Computed values

According to r2SCAN+rVV10, the reaction Al(dmae)3* → Al vacancy + Al(dmae)3(g) (dmae = 2-dimethylaminoethoxide) at a top Al atom (originally bonded to 3 O and 3 F) on fluorinated α-Al2O3(0001) with 15.3×10¹⁴ F/cm² (1.37 nm^2 surface supercell) (remark: not checked against measurements; a state may be metastable; crowded by its periodic images) has a desorption energy of the etching product of 3.37 eV.
At the PBE0-D3(BJ)//ωB97X-D3(BJ) level, the gas-phase protolysis Sn(CH3)4 + CH3CH2OH → Sn(CH3CH2O)(CH3)3 + CH4 (remark: the same calculation in ωB97M-V missed its lab check on activation energies) shows an enthalpy of activation at 298 K (singlet pathway, from separated reactants) of 123.7 kJ mol⁻¹.
At the LAK on r2SCAN geometries level, a Ga atom (bonded to 5 O at 1.86 to 2.00 Å) in a-GaZnO (Ga:Zn = 5:1) (melt-quench model no. 3, without defects) (remark: such values missed their lab check; a learned potential made the glass) shows a ⁷¹Ga NMR quadrupolar coupling parameter C_Q of 21.2 MHz.
At the PBEsol on r2SCAN geometries level, Sc migration by the vacancy mechanism in Pd2Si (P-62m) (on Pd's site, paired with a vacancy of Pd, rich limits set by the pure elements or spontaneous vacancies, ignoring other compounds) (remark: the same calculation in r2SCAN missed its lab check; diffusion in real samples may be far faster) shows a Pd-rich activation energy for diffusion via equilibrium vacancies of 2.97 eV and a Si-rich activation energy for diffusion via equilibrium vacancies of 1.82 eV.
At the DD-r2SCAN level, interstitial F complexed with S substituting for O (F_i–S_O) in alpha-quartz silica (most favourable atomic arrangement for each defect charge) (remark: not checked against measurements) shows a lowest eigenvalue of the elastic dipole tensor in charge state -1, with the Fermi level at the VBM (positive for lattice expansion) of 6.6 eV, an elastic dipole tensor, middle principal component, q = -1, E_F at VBM, positive if the defect expands the lattice of 9.4 eV and an elastic dipole tensor, max. principal value (q = -1, E_F at VBM, > 0 for expansion) of 13.3 eV.
According to HSE06 on r2SCAN+rVV10 geometries, cubic (zinc blende) Al0.75Sc0.25N with compensating V_cation and V_N at 2.08% and 2.08% of their respective sublattices (fully relaxed Al35Sc12N47 supercell, one special quasi-random structure) (remark: this method missed its lab check) has a calculated bandgap energy (counting any defect levels) of 1.60 eV.
According to LAK on r2SCAN geometries, CdTe (F-43m) at a substitutional N doping level of 2.3×10²⁰ cm⁻³ (Te-site dopant fraction x = 1.56%) (without spin-orbit coupling, r2SCAN+rVV10 cell size and shape kept as before doping, periodically spaced neutral dopants) (remark: the same calculation in HSE06 missed its lab check) has an optical band gap widening of 0.022 eV, a hole effective mass from the plasma frequency of 0.631 m0 and a plasma energy E_p without background dielectric screening of 0.702 eV.
At the HSE06 on r2SCAN geometries level, an O atom (bonded to 1 In and 2 Ga; 2.70 Å from the defect) at an O vacancy (charge +2; the missing O was bonded to 1 In, 1 Ga and 1 Zn; nearest metals Zn at 1.8 Å, In at 2.3 Å, Ga at 2.5 Å, Ga at 3.5 Å and In at 4.0 Å) in low-density amorphous InGaZnO4 (5.24 g/cm³) (remark: such values missed their lab check; a learned potential made the glass; includes a lasting rearrangement of the glass) shows a ¹⁷O quadrupolar coupling constant C_Q of 4.64 MHz.
According to binary-encounter-Bethe (BEB) theory on G0W0 levels//ωB97X-D3(BJ), gaseous Si(CF3)3 (name: tris(trifluoromethyl)silicon) (remark: not checked against measurements) has an energy of the electron-impact ionisation cross-section maximum of 113 eV.
At the r²SCAN level, Zr substituting for Al complexed with Hf substituting for Al (Zr_Al–Hf_Al) in wurtzite aluminum nitride (most favourable atomic arrangement for each defect charge) (remark: not checked against measurements) shows an Ω_rel for q = -1 with E_F at the valence-band maximum of 18.7 Å^3, a relaxation volume at charge -1, Fermi level at the bottom of the conduction band of 12.0 Å^3, a biaxial strain coefficient of the formation energy ((001) plane, tensile strain positive) in charge state -1, Fermi energy at the valence-band maximum of -645 meV/%, a lowest slope of formation energy vs. tensile strain among defect orientations, uniaxial stress along [100], charge -1, Fermi level at the valence band maximum of -258 meV/% and a strain coefficient of the formation energy (tension positive) for uniaxial loading along [100] with free lateral relaxation, most positive over orientations, charge -1, Fermi level at E_V of -216 meV/%.
At the LAK on r2SCAN geometries level, an O atom (bonded to 3 Ga and 1 Zn; 2.62 Å from the defect) (the lower in coupling of 2 such) at an O vacancy holding two H (charge 0; as two H on metals; the missing O was bonded to 2 Ga and 1 Zn; nearest metals Ga at 1.7 Å, Ga at 1.9 Å, Zn at 2.0 Å, Zn at 3.0 Å and Ga at 3.1 Å) in a-GaZnO (Ga:Zn = 2:1) (remark: such values missed their lab check; a learned potential made the glass) shows a ¹⁷O quadrupolar coupling constant C_Q of -3.06 MHz.
At the HSE06 on r2SCAN geometries level, a Zn atom (neighbours O at 1.89 and 1.95 Å; nearest metal Zn at 2.65 Å; 2.07 Å from the defect) with the most spin in its sphere at an O vacancy holding one H (charge 0; as H on metal; the missing O was bonded to 4 Zn; nearest metals Zn at 1.9 Å, Zn at 2.0 Å, Zn at 2.1 Å, Zn at 2.4 Å and Zn at 3.6 Å) in a-GaZnO (Ga:Zn = 1:5) (remark: a learned potential made the glass; this form is never the stable one in HSE06) shows a s-orbital spin population in the atom's PAW sphere of 0.102 electrons, an atomic p spin population (PAW sphere) of 0.066 electrons and a l = 2 spin population in the atom's PAW augmentation sphere of 0.009 electrons.
At the PBEsol ΔSCF on r2SCAN+rVV10 geometries level, a surface O atom (bonded to Hf, and to Ti of the adsorbate; 0.1 Å below the adsorbate-free surface's top heavy atom) beside the adsorbed product of the step O-H* + Ti(OiPr)4 → O-Ti(OiPr)3* + iPrOH on a-HfO2 with OH coverage of 6.7 nm⁻² (0.84 nm⁻² coverage) (remark: its lab check passed, but had no case like this; one small patch, and a learned potential made the glass; the product may have lower forms) shows an O 1s core ionization energy (relative to the vacuum level of the surface with no adsorbate, calibrated using one experimental peak) of 534.56 eV and a ΔBE(O 1s) vs. the substrate peak of 0.05 eV.
At the r²SCAN level, an added oxygen atom in amorphous Pd80Si20 (in one cell, at the most stable site, with nearby atoms Si 1.65, Pd 2.22, Pd 2.23, Pd 2.33 Å away) (remark: a learned potential made the glass) shows a q_Bader(O) of -1.30 e, a rough estimate of the partial volume of oxygen of 8.7 Å^3 and a maximum host-atom displacement (Pd atom) of 0.39 Å.
At the transition-state theory on r2SCAN+rVV10 level, the reaction H(g) + CH3* → CH2* + H2(g) (abstraction by a radical) at a surface Si atom on otherwise H-passivated 3C-SiC(001)-2×1 (neighbouring Si site occupied by H, cell area 1.52 nm²) (remark: this method missed its lab check on barriers; a lower path may exist) shows a decadic logarithm of the rate per available site in 1/s, from the gas phase over the barrier, at 1 Torr and 1100 °C of 5.2, a decadic logarithm of the rate per available site in 1/s, from the gas phase over the barrier, at 1 Torr and 1350 °C of 5.3 and a decadic logarithm of the rate per available site in 1/s, from the gas phase over the barrier, at 1 Torr and 1600 °C of 5.4.
According to HSE06-D3(BJ)//r2SCAN+rVV10, the reaction Ca(HCOO)* + F* → Ca vacancy + CaF(HCOO)(g) at a top Ca atom (originally bonded to 7 F) on CaF2(111) (1.52 nm² cell) (remark: not checked against measurements) has a desorption energy of the etching product of 5.93 eV.